First-principles data

A sheet of TaSn2S3Se3 (Cm) (1 layer) was studied in DFT (LDA) (remark: doubtful), where its work function φ equals 5.60 eV.
Y2VPO8 (I-4m2) was studied in DFT-PBEsol, where its compression modulus equals 141 GPa.